Calculated properties

| Compound | Space group | Theory | Result |
|---|---|---|---|
| Cu5Au4 | P-1 | r2SCAN meta-GGA | electrons per atom (filled shells, Cu 3d) 9.8; band centre from the Fermi level (filled shells, Cu 3d) -2.57 eV; electrons per atom (filled shells, Au 5d) 9.7; band centre from the Fermi level (filled shells, Au 5d) -4.85 eV |
| Sc2Pt3In | P-3m1 | r2SCAN meta-GGA | electrons per atom (filled shells, Sc 3d) 1.8; band centre from the Fermi level (filled shells, Sc 3d) -3.04 eV; electrons per atom (filled shells, Pt 5d) 9.0; band centre from the Fermi level (filled shells, Pt 5d) -3.56 eV; electrons per atom (filled shells, In 5s) 1.2; band centre from the Fermi level (filled shells, In 5s) -6.61 eV |
| Rb2TlSbCl6 | P21/c | r2SCAN+rVV10 | electrons per atom (filled shells, Rb 4p) 6.0; band centre from the valence band top (filled shells, Rb 4p) -10.32 eV; electrons per atom (filled shells, Tl 6s) 1.9; band centre from the valence band top (filled shells, Tl 6s) -4.08 eV; electrons per atom (filled shells, Tl 6p) 0.8; electrons per atom (filled shells, Sb 5s) 1.9 |
| Cu3SiSe2S2 | C2 | r2SCAN meta-GGA | electrons per atom (filled shells, Cu 3d) 9.7; band centre from the Fermi level (filled shells, Cu 3d) -2.13 eV; electrons per atom (filled shells, Si 3p) 2.2; electrons per atom (filled shells, Se 4p) 4.7; band centre from the Fermi level (filled shells, Se 4p) -3.56 eV; electrons per atom (filled shells, S 3p) 4.8 |
| Y2PdPt4Al3 | P-4m2 | r2SCAN meta-GGA | electrons per atom (filled shells, Al 3p) 2.2; band centre from the Fermi level (filled shells, Al 3p) -3.64 eV |
| HfFeB3 | Cmcm | r2SCAN meta-GGA | electrons per atom (filled shells, Hf 5d) 3.1; band centre from the Fermi level (filled shells, Hf 5d) -4.21 eV; electrons per atom (filled shells, Fe 3d) 6.7; band centre from the Fermi level (filled shells, Fe 3d) -2.60 eV; electrons per atom (filled shells, B 2p) 2.6; band centre from the Fermi level (filled shells, B 2p) -4.86 eV |
| La2YTaO7 | Cmcm | r2SCAN meta-GGA | electrons per atom (filled shells, Ta 5d) 2.3; band centre from the valence band top (filled shells, Ta 5d) -3.76 eV; electrons per atom (filled shells, O 2p) 4.8; band centre from the valence band top (filled shells, O 2p) -2.01 eV |
| Sc5P3 | P63/mcm | r2SCAN meta-GGA | electrons per atom (filled shells, Sc 3d) 2.0; band centre from the Fermi level (filled shells, Sc 3d) -2.08 eV; electrons per atom (filled shells, P 3p) 4.0; band centre from the Fermi level (filled shells, P 3p) -3.84 eV |
| YPd3 | P63/mmc | r2SCAN meta-GGA | electrons per atom (filled shells, Y 4d) 1.9; band centre from the Fermi level (filled shells, Y 4d) -2.72 eV; electrons per atom (filled shells, Pd 4d) 9.4; band centre from the Fermi level (filled shells, Pd 4d) -2.63 eV |
| Gd3O4Cl | Cmcm | r2SCAN meta-GGA | electrons per atom (filled shells, Cl 3p) 5.5; band centre from the valence band top (filled shells, Cl 3p) -2.35 eV |
| La2Ni5Al5 | Pm | r2SCAN meta-GGA | electrons per atom (filled shells, La 5d) 2.4; band centre from the Fermi level (filled shells, La 5d) -2.67 eV; electrons per atom (filled shells, La 4f) 0.2; band centre from the Fermi level (filled shells, La 4f) -1.89 eV; electrons per atom (filled shells, Ni 3d) 8.9; band centre from the Fermi level (filled shells, Ni 3d) -1.98 eV |
| PdPtAuIn | F-43m | r2SCAN meta-GGA | electrons per atom (filled shells, In 5s) 1.2; band centre from the Fermi level (filled shells, In 5s) -6.53 eV; electrons per atom (filled shells, In 5p) 2.1; band centre from the Fermi level (filled shells, In 5p) -4.10 eV |
| TaH6C2O2Br3 | P-1 | r2SCAN+rVV10 | electrons per atom (filled shells, Ta 5d) 2.7; band centre from the valence band top (filled shells, Ta 5d) -3.47 eV; electrons per atom (filled shells, H 1s) 0.7; band centre from the valence band top (filled shells, H 1s) -5.54 eV; electrons per atom (filled shells, C 2p) 3.0; band centre from the valence band top (filled shells, C 2p) -5.00 eV |
| C12H12N2O4 | Cc | r2SCAN+rVV10 | electrons per atom (filled shells, C 2p) 2.6; band centre from the valence band top (filled shells, C 2p) -4.87 eV; electrons per atom (filled shells, H 1s) 0.6; band centre from the valence band top (filled shells, H 1s) -5.76 eV; electrons per atom (filled shells, O 2p) 4.7; band centre from the valence band top (filled shells, O 2p) -3.30 eV |
| AgRhSe2 | P63/mmc | r2SCAN meta-GGA | electrons per atom (filled shells, Ag 4d) 9.8; band centre from the valence band top (filled shells, Ag 4d) -3.94 eV; electrons per atom (filled shells, Rh 4d) 8.0; band centre from the valence band top (filled shells, Rh 4d) -2.45 eV; electrons per atom (filled shells, Se 4p) 4.4; band centre from the valence band top (filled shells, Se 4p) -3.41 eV |
| LiSrGe2 | Pnma | r2SCAN meta-GGA | electrons per atom (filled shells, Ge 4s) 1.5; band centre from the Fermi level (filled shells, Ge 4s) -8.30 eV; electrons per atom (filled shells, Ge 4p) 3.4; band centre from the Fermi level (filled shells, Ge 4p) -2.28 eV |
| Ti5Al | P-62m | r2SCAN meta-GGA | electrons per atom (filled shells, Ti 3d) 2.9; band centre from the Fermi level (filled shells, Ti 3d) -1.33 eV; electrons per atom (filled shells, Al 3p) 2.6; band centre from the Fermi level (filled shells, Al 3p) -2.59 eV |
| Li4Fe3Sn2V3O16 | P1 | r2SCAN+U | electrons per atom (filled shells, V 3d) 3.0; band centre from the valence band top (filled shells, V 3d) -3.40 eV; electrons per atom (filled shells, O 2p) 5.1; band centre from the valence band top (filled shells, O 2p) -4.01 eV |
| Ba3Ru2IrO9 | R-3m | r2SCAN meta-GGA | electrons per atom (filled shells, Ba 5p) 5.9; band centre from the Fermi level (filled shells, Ba 5p) -12.32 eV; electrons per atom (filled shells, Ru 4d) 5.9; band centre from the Fermi level (filled shells, Ru 4d) -4.02 eV; electrons per atom (filled shells, Ir 5d) 6.8; band centre from the Fermi level (filled shells, Ir 5d) -3.77 eV |
| Zr3Co6Ga2 | Im-3m | r2SCAN meta-GGA | electrons per atom (filled shells, Zr 4d) 3.1; band centre from the Fermi level (filled shells, Zr 4d) -2.29 eV; electrons per atom (filled shells, Co 3d) 7.8; band centre from the Fermi level (filled shells, Co 3d) -2.51 eV; electrons per atom (filled shells, Ga 4s) 1.2; band centre from the Fermi level (filled shells, Ga 4s) -7.58 eV |
| Cs3KSe4 | Immm | r2SCAN+rVV10 | electrons per atom (filled shells, Cs 5p) 6.0; band centre from the valence band top (filled shells, Cs 5p) -8.51 eV; electrons per atom (filled shells, K 3p) 6.0; band centre from the valence band top (filled shells, K 3p) -14.35 eV; electrons per atom (filled shells, Se 4p) 4.8; band centre from the valence band top (filled shells, Se 4p) -1.75 eV |
| CsYO2 | P63/mmc | r2SCAN meta-GGA | electrons per atom (filled shells, Cs 5p) 5.9; band centre from the valence band top (filled shells, Cs 5p) -7.89 eV; electrons per atom (filled shells, Y 4d) 1.2; band centre from the valence band top (filled shells, Y 4d) -1.61 eV; electrons per atom (filled shells, O 2p) 5.1; band centre from the valence band top (filled shells, O 2p) -1.12 eV |
| Y2In3Sn3 | Pmmm | r2SCAN meta-GGA | electrons per atom (filled shells, Y 4d) 2.3; band centre from the Fermi level (filled shells, Y 4d) -2.59 eV; electrons per atom (filled shells, In 5s) 1.2; band centre from the Fermi level (filled shells, In 5s) -5.36 eV; electrons per atom (filled shells, In 5p) 1.9; band centre from the Fermi level (filled shells, In 5p) -3.45 eV |
| FePCl8 | Pbcm | r2SCAN+U+rVV10 | electrons per atom (filled shells, Fe 3d) 5.8; band centre from the valence band top (filled shells, Fe 3d) -5.03 eV; electrons per atom (filled shells, P 3p) 2.5; electrons per atom (filled shells, Cl 3p) 5.3; band centre from the valence band top (filled shells, Cl 3p) -2.35 eV |
| Ca2FeZnN | P4/mmm | r2SCAN meta-GGA | electrons per atom (filled shells, Fe 3d) 6.6; band centre from the Fermi level (filled shells, Fe 3d) -2.68 eV; electrons per atom (filled shells, Zn 3d) 10; band centre from the Fermi level (filled shells, Zn 3d) -7.32 eV; electrons per atom (filled shells, N 2p) 4.6; band centre from the Fermi level (filled shells, N 2p) -3.92 eV |
| Y3Pt2AuZn3 | P-62m | r2SCAN meta-GGA | electrons per atom (filled shells, Zn 3d) 10; band centre from the Fermi level (filled shells, Zn 3d) -7.36 eV |
| Nb2SeS3 | R-3m | r2SCAN+rVV10 | electrons per atom (filled shells, Nb 4d) 4.0; electrons per atom (filled shells, Se 4p) 4.3; band centre from the Fermi level (filled shells, Se 4p) -3.31 eV; electrons per atom (filled shells, S 3p) 4.4; band centre from the Fermi level (filled shells, S 3p) -3.74 eV |
| silicon(IV) sulfide | P21/c | r2SCAN+rVV10 | electrons per atom (filled shells, Si 3p) 2.2; electrons per atom (filled shells, S 3p) 4.6; band centre from the valence band top (filled shells, S 3p) -2.37 eV |
| Ba3Bi2F12 | P1 | r2SCAN meta-GGA | electrons per atom (filled shells, Ba 5p) 5.9; band centre from the valence band top (filled shells, Ba 5p) -8.74 eV; electrons per atom (filled shells, Bi 6s) 1.8; band centre from the valence band top (filled shells, Bi 6s) -6.63 eV; electrons per atom (filled shells, Bi 6p) 1.0; band centre from the valence band top (filled shells, Bi 6p) -3.11 eV |
| mercury(II) telluride | F-43m | r2SCAN+rVV10 | electrons per atom (filled shells, Hg 5d) 10; band centre from the Fermi level (filled shells, Hg 5d) -7.08 eV; electrons per atom (filled shells, Te 5s) 1.9; band centre from the Fermi level (filled shells, Te 5s) -11.36 eV; electrons per atom (filled shells, Te 5p) 4.8; band centre from the Fermi level (filled shells, Te 5p) -2.49 eV |
| RbMnScSe3 | Cmcm | r2SCAN+rVV10 | electrons per atom (filled shells, Rb 4p) 6.0; band centre from the valence band top (filled shells, Rb 4p) -10.67 eV; electrons per atom (filled shells, Mn 3d) 5.4; band centre from the valence band top (filled shells, Mn 3d) -2.44 eV; electrons per atom (filled shells, Sc 3d) 1.6; electrons per atom (filled shells, Se 4p) 4.9 |
| Cr4SnGeN2 | P-6m2 | r2SCAN meta-GGA | electrons per atom (filled shells, Ge 4s) 1.4; band centre from the Fermi level (filled shells, Ge 4s) -9.14 eV; electrons per atom (filled shells, Ge 4p) 2.9; band centre from the Fermi level (filled shells, Ge 4p) -3.63 eV; electrons per atom (filled shells, N 2p) 4.2; band centre from the Fermi level (filled shells, N 2p) -6.14 eV |